zinc-blende NNi / GGA-PBEsol / average volume per atom: 10 A^3/atom